First-principles data

* CdInPSe in R3m, p-type transport: r²SCAN with spin–orbit coupling (remark: The undoped crystal's own electrons and holes change the coefficient by 10 μV/K or more up to 10¹⁸ per cm³ at 900 K, and the second set's often at heavier doping and lower temperature too. Those values hang on the gap, and on giving electrons and holes the same relaxation time. r2SCAN usually makes a gap too narrow. HSE06 gives these bands a gap of 1.29 eV) thermopower S with 1e+18 carriers/cm³ at 600 K 609 μV K⁻¹, thermopower S with 1e+19 carriers/cm³ at 600 K 413 μV K⁻¹, thermopower S with 1e+20 carriers/cm³ at 600 K 232 μV K⁻¹, thermopower S with 1e+21 carriers/cm³ at 600 K 98 μV K⁻¹